Simulation summary

Within PBEsol on HSE06 geometries, an Al atom occupying a Ga lattice site paired with a Zn atom occupying a Ga lattice site in GaN (charge 0, spin 1/2, about C1 symmetry, nucleus: Ga with 4 N at 1.93 to 1.96 Å, 1.95 Å from the atom with the most spin, the highest in isotropic coupling's size of 3 such) is found to have a CQ(⁶⁹Ga) of 10.2 MHz and a ∫(ρ↑ − ρ↓) dV over the atom's Voronoi cell of -0.001 electrons.